Rb₂AgIrCl₆ (space group P-3m1)
functional: r²SCAN
mean electron mass: 1.27 electron masses

SrSnSb₂O₈ (space group C2/m)
functional: HLE17
mean electron mass: 0.48 electron masses